Computed values

transition-state theory on ωB97M(2)//PBE0-D3(BJ) with Lindemann falloff run on gas-phase reaction cyclo[CH(SiH3)CHCHCHCH] → CpH + SiH2 (remark: the same calculation in ωB97M-V missed its lab check on main-group rates) finished: log10 of the first-order rate constant in s⁻¹ at 300 °C under 100 Pa of N2 = -12.7